{"formula": "niobium selenide (Nb5Se4)", "sg": "I4/m", "xc": "DFT-PBEsol", "volume [Å³ per atom]": 18.4}
{"formula": "Ru12Al2In intermetallic", "sg": "I4/m", "xc": "DFT-r2SCAN", "volume [Å³ per atom]": 14.1}